First-principles data

When the reaction F* + Hf(NMe2)4 → NMe2* + HfF(NMe2)3 (Hf(NMe2)4 = tetrakis(dimethylamido)hafnium) on amorphous HfO2 with 6.7 F per nm² (1.19 nm² cell, gas at 10 Pa) is calculated with transition-state theory on r2SCAN+rVV10 (remark: this method missed its lab check on sticking probabilities; crowded by its periodic images; one patch of a glass that a learned potential made; the product can fall back, so it assumes a further step that takes 1 s; the slab has a lower form), the lg(r_net / s⁻¹) per site, competing pathways excluded, T = 150 °C is -3.5, the lg(r_net / s⁻¹) per site, competing pathways excluded, T = 250 °C is -1.8, the lg(r_net / s⁻¹) per site, competing pathways excluded, T = 350 °C is 2.0 and the lg(r_net / s⁻¹) per site, competing pathways excluded, T = 450 °C is 3.9. We ran transition-state theory on r2SCAN+rVV10 on the reaction [C5H4N]* + Ru(tmm)(CO)3 → [C5H4N]Ru(tmm)(CO)2* + CO (Ru(tmm)(CO)3 = tricarbonyl(trimethylenemethane)ruthenium) at a full inhibitor layer of pyridine (bound by pyridine → C5H4N* + ½ H2; 4.7 per nm²) on clean (110) surface of tungsten (surface cell area 1.48 nm², p = 10 Pa) (remark: not checked against measurements; from a constrained structure, not a true saddle; other bonds change too; the final products' energy is unknown; with estimated vibrations) and found that its lg(r_net / s⁻¹) per site, competing pathways excluded, T = 150 °C is -30.8. We ran transition-state theory on rev-vdW-DF2//r2SCAN+rVV10 on the reaction [C8H18O3P]H* + Ru(EtCp)2 → [C8H18O3P]Ru(EtCp)* + EtCpH (Ru(EtCp)2 = bis(ethylcyclopentadienyl)ruthenium) at a full inhibitor layer of octylphosphonic acid (bound by OctPO3H2 → PC8H18O3* + ½ H2; 5.7 per nm²), less one molecule per cell, on clean (0001) surface of ruthenium (surface cell area 1.57 nm², p = 10 Pa) (remark: not checked against measurements; a higher saddle may lie on the way; a product has no bond to the surface, and might desorb; an inhibitor lifts off the surface, over an unknown barrier; an unconfirmed saddle; the product can fall back, so it assumes a further step that takes 1 s; the reference layer relaxed to a lower form; the separated products may be too high; with estimated vibrations) and found that its lg(r_net / s⁻¹) per site, competing pathways excluded, T = 150 °C is -37.1, its lg(r_net / s⁻¹) per site, competing pathways excluded, T = 250 °C is -32.7 and its lg(r_net / s⁻¹) per site, competing pathways excluded, T = 350 °C is -27.4. When the reaction Ru(C6H6)(chd) → C12H13Ru* + H* (by C-H scission; Ru(C6H6)(chd) = (benzene)(1,3-cyclohexadiene)ruthenium) at a full inhibitor layer of butanethiol (bound by BuSH → C4H9S* + ½ H2; 6.1 per nm²), less one molecule per cell, on bare Cu(111) (1.48 nm² cell, gas at 10 Pa) is calculated with transition-state theory on rev-vdW-DF2//r2SCAN+rVV10 (remark: not checked against measurements; assumes that the H is carried off; with estimated vibrations), the lg(r_net / s⁻¹) per site, competing pathways excluded, T = 150 °C is -28.9, the lg(r_net / s⁻¹) per site, competing pathways excluded, T = 250 °C is -23.5 and the lg(r_net / s⁻¹) per site, competing pathways excluded, T = 350 °C is -19.8. When the reaction O-[C3H9Si]* + AlH3(NMe3) → O-AlH2(NMe3)* + [C3H9Si]H (AlH3(NMe3) = trihydrido(trimethylamine)aluminium) at a full inhibitor layer of (dimethylamino)trimethylsilane (bound by SiMe3(NMe2) + H* → SiC3H9* + C2H7N; 2.8 per nm²) on amorphous SiO2 with 4.1 OH/nm² (surface cell area 1.45 nm², p = 10 Pa) is calculated with transition-state theory on rev-vdW-DF2//r2SCAN+rVV10 (remark: not checked against measurements; one patch of a glass that a learned potential made; the slab has a lower form; with estimated vibrations), the lg(r_net / s⁻¹) per site, competing pathways excluded, T = 150 °C is -10.1, the lg(r_net / s⁻¹) per site, competing pathways excluded, T = 250 °C is -8.3 and the lg(r_net / s⁻¹) per site, competing pathways excluded, T = 350 °C is -7.1. When the reaction [C8H18O3P]* + Ru(tmm)(CO)3 → [C8H18O3P]Ru(tmm)(CO)2* + CO (Ru(tmm)(CO)3 = tricarbonyl(trimethylenemethane)ruthenium) at a full inhibitor layer of octylphosphonic acid (bound by OctPO3H2 → PC8H18O3* + ½ H2; 5.0 per nm²) on bare TiN(100) (1.78 nm² cell, gas at 10 Pa) is calculated with transition-state theory on optB88-vdW//r2SCAN+rVV10 (remark: not checked against measurements; from a constrained structure, not a true saddle; the final products' energy is unknown; with estimated vibrations), the lg(r_net / s⁻¹) per site, competing pathways excluded, T = 150 °C is -49.4, the lg(r_net / s⁻¹) per site, competing pathways excluded, T = 250 °C is -40.5 and the lg(r_net / s⁻¹) per site, competing pathways excluded, T = 350 °C is -34.3.